Task: estimate the PBEsol result for InGa<sub>5</sub>B<sub>2</sub>Sb<sub>8</sub> (R3m) (-3% uniaxial strain along [11-20]) (remark: without LO-TO splitting).
Answer: highest zone-center phonon frequency 537 cm⁻¹

Q: What does r2SCAN give for ScGaZnO4 (R3m)?
A: The volume is 11.3 Å³ per atom.

Q: What does SevenNet-l3i5 (machine-learned potential) give for KLi<sub>2</sub>Sb (Fm-3m)?
A: The elastic constant C11 is 45.63 GPa, the elastic constant C12 is 17.92 GPa and the elastic constant C44 is -6.03 GPa.

Task: estimate the r2SCAN result for Ba<sub>2</sub>ScZrO<sub>6</sub> (Fm-3m).
Answer: bulk modulus 142 GPa

Task: estimate the optPBE-vdW result for Ba<sub>4</sub>LiZn (P4/mmm).
Answer: volume 45.4 Å³ per atom

Q: What does r2SCAN give for Ag2CdSiSeTe3 (Cm) (-2.4% biaxial strain in the (100) plane) (remark: without LO-TO splitting)?
A: The highest zone-center phonon frequency is 388 cm⁻¹.

Task: estimate the r2SCAN result for FrPtF<sub>6</sub> (R-3m) (+1% biaxial strain in the (0001) plane).
Answer: lowest optical phonon at the zone centre (negative if imaginary) 43.22 cm⁻¹

Q: What does PET-OMAD-S (machine-learned potential) give for LaScIn (P4/nmm)?
A: The formation energy is -0.34 eV per atom.